DFT results

tetragonal SrIr2InSn intermetallic (#129) was studied in r2SCAN meta-GGA, where its ε_2 at 3 eV excluding the intraband (Drude) term equals 9.8 and its ε_2 at 5 eV excluding the intraband (Drude) term equals 4.9. La2Au3InAl4 (P-4m2) was studied in r2SCAN meta-GGA, where its ε_2 at 0.5 eV excluding the intraband (Drude) term equals 52, its ε_2 at 0.75 eV excluding the intraband (Drude) term equals 31, its ε_2 at 1 eV excluding the intraband (Drude) term equals 21, its ε_2 at 1.25 eV excluding the intraband (Drude) term equals 17, its ε_2 at 1.5 eV excluding the intraband (Drude) term equals 19 and its ε_2 at 2 eV excluding the intraband (Drude) term equals 16. orthorhombic Ag2S (silver sulfide) (#19) was studied in r2SCAN meta-GGA, where its ε_2 at 0.5 eV excluding the intraband (Drude) term equals 4.4, its ε_2 at 0.75 eV excluding the intraband (Drude) term equals 3.3, its ε_2 at 1 eV excluding the intraband (Drude) term equals 3.1, its ε_2 at 1.25 eV excluding the intraband (Drude) term equals 3.2, its ε_2 at 1.5 eV excluding the intraband (Drude) term equals 3.2 and its ε_2 at 2 eV excluding the intraband (Drude) term equals 4.5. Within r2SCAN meta-GGA, tetragonal MgCoP (magnesium cobalt phosphide) (#129) is found to have an ε_2 at 3 eV excluding the intraband (Drude) term of 8.2 and an ε_2 at 5 eV excluding the intraband (Drude) term of 9.0. K2RhN2 (P-3m1) was studied in r2SCAN meta-GGA, where its ε_2 at 0.5 eV excluding the intraband (Drude) term equals 0.38, its ε_2 at 0.75 eV excluding the intraband (Drude) term equals 0.00, its ε_2 at 1 eV excluding the intraband (Drude) term equals 0.00, its ε_2 at 1.25 eV excluding the intraband (Drude) term equals 0.00, its ε_2 at 1.5 eV excluding the intraband (Drude) term equals 0.00 and its ε_2 at 2 eV excluding the intraband (Drude) term equals 1.3. tetragonal Sc3RuZn2 intermetallic (#123) was studied in r2SCAN meta-GGA, where its ε_2 at 3 eV excluding the intraband (Drude) term equals 13 and its ε_2 at 5 eV excluding the intraband (Drude) term equals 9.4. rhombohedral Sc2Pd3Sn2 intermetallic (#160) was studied in r2SCAN meta-GGA, where its ε_2 at 0.5 eV excluding the intraband (Drude) term equals 44, its ε_2 at 0.75 eV excluding the intraband (Drude) term equals 27, its ε_2 at 1 eV excluding the intraband (Drude) term equals 13, its ε_2 at 1.25 eV excluding the intraband (Drude) term equals 13, its ε_2 at 1.5 eV excluding the intraband (Drude) term equals 12 and its ε_2 at 2 eV excluding the intraband (Drude) term equals 19. Within r2SCAN meta-GGA, tetragonal WNi12Ge3 (tungsten nickel germanide) (#123) is found to have an ε_2 at 3 eV excluding the intraband (Drude) term of 15 and an ε_2 at 5 eV excluding the intraband (Drude) term of 8.9. Within r2SCAN meta-GGA, eta-MgZn2 (#194) is found to have an ε_2 at 0.5 eV excluding the intraband (Drude) term of 63, an ε_2 at 0.75 eV excluding the intraband (Drude) term of 68, an ε_2 at 1 eV excluding the intraband (Drude) term of 94, an ε_2 at 1.25 eV excluding the intraband (Drude) term of 70, an ε_2 at 1.5 eV excluding the intraband (Drude) term of 57 and an ε_2 at 2 eV excluding the intraband (Drude) term of 38. Within r2SCAN meta-GGA, orthorhombic Rb(O2)2 (#64) is found to have an ε_2 at 3 eV excluding the intraband (Drude) term of 0.00 and an ε_2 at 5 eV excluding the intraband (Drude) term of 0.01. Within r2SCAN meta-GGA, rhombohedral LaMg2Pd2Ga2 intermetallic (#166) is found to have an ε_2 at 0.5 eV excluding the intraband (Drude) term of 104, an ε_2 at 0.75 eV excluding the intraband (Drude) term of 47, an ε_2 at 1 eV excluding the intraband (Drude) term of 30, an ε_2 at 1.25 eV excluding the intraband (Drude) term of 16, an ε_2 at 1.5 eV excluding the intraband (Drude) term of 9.3 and an ε_2 at 2 eV excluding the intraband (Drude) term of 7.5. monoclinic Ir2PtGe4 (iridium platinum germanide) (#12) was studied in r2SCAN meta-GGA, where its ε_2 at 3 eV excluding the intraband (Drude) term equals 14 and its ε_2 at 5 eV excluding the intraband (Drude) term equals 11. orthorhombic CaYZn3 intermetallic (#63) was studied in r2SCAN meta-GGA, where its ε_2 at 0.5 eV excluding the intraband (Drude) term equals 97, its ε_2 at 0.75 eV excluding the intraband (Drude) term equals 39, its ε_2 at 1 eV excluding the intraband (Drude) term equals 29, its ε_2 at 1.25 eV excluding the intraband (Drude) term equals 21, its ε_2 at 1.5 eV excluding the intraband (Drude) term equals 16 and its ε_2 at 2 eV excluding the intraband (Drude) term equals 9.0. tetragonal Sr2Ir4ZnSb3 (strontium iridium zinc antimonide) (#115) was studied in r2SCAN meta-GGA, where its ε_2 at 0.5 eV excluding the intraband (Drude) term equals 44, its ε_2 at 0.75 eV excluding the intraband (Drude) term equals 37, its ε_2 at 1 eV excluding the intraband (Drude) term equals 33, its ε_2 at 1.25 eV excluding the intraband (Drude) term equals 25, its ε_2 at 1.5 eV excluding the intraband (Drude) term equals 19 and its ε_2 at 2 eV excluding the intraband (Drude) term equals 18. Within r2SCAN meta-GGA, monoclinic LaAu11Zn intermetallic (#12) is found to have an ε_2 at 3 eV excluding the intraband (Drude) term of 9.2 and an ε_2 at 5 eV excluding the intraband (Drude) term of 5.7. TiFe2B4 (Immm) was studied in r2SCAN meta-GGA, where its ε_2 at 0.5 eV excluding the intraband (Drude) term equals 51, its ε_2 at 0.75 eV excluding the intraband (Drude) term equals 45, its ε_2 at 1 eV excluding the intraband (Drude) term equals 36, its ε_2 at 1.25 eV excluding the intraband (Drude) term equals 25, its ε_2 at 1.5 eV excluding the intraband (Drude) term equals 21 and its ε_2 at 2 eV excluding the intraband (Drude) term equals 21.